First-principles data

Crystal; Space group; System; Method; ΔE_sub [eV]
InPd₂Y₂; P4/mbm, No. 127; Ni(Pd), 1 in 12; PET-OMat-S (machine-learned potential); 0.93